DFT results

| crystal | symmetry | system | method | remark | result |
|---|---|---|---|---|---|
| AgPSe2 | R-3m | - | r2SCAN | - | average DOS within approximately ±0.2 eV of the Fermi level 0.162 states/eV per atom; average vF 4.522 10⁵ m/s |
| Rh3Pu | Pm-3m | +2% biaxial strain in the (110) plane | HSE06 | doubtful: the cells may be in different spin or electronic states, so their differences needn't come from the stated change | average DOS within approximately ±0.2 eV of the Fermi level 1.012 states/eV per atom; average vF 3.353 10⁵ m/s |
| Au3Ni2Y3 | P-62m | - | PBEsol | - | average DOS within approximately ±0.2 eV of the Fermi level 0.709 states/eV per atom |
| Rh3TaB | Pm-3m | - | r2SCAN | - | average DOS within approximately ±0.2 eV of the Fermi level 1.282 states/eV per atom; GH 35.70 GPa; Hill-averaged Young's modulus 102.5 GPa; elastic constant C11 415.7 GPa; elastic constant C12 186.8 GPa; elastic constant C44 11.86 GPa |